monoclinic red copper oxide (Cu₂O) in C2/m, No. 12, (311) face by r²SCAN+U → surface formation energy 0.66 J m⁻²
CuPt-ordered In₀.₅Ga₀.₅P in R3m, No. 160 by DFT-r2SCAN → bulk elastic modulus 75 GPa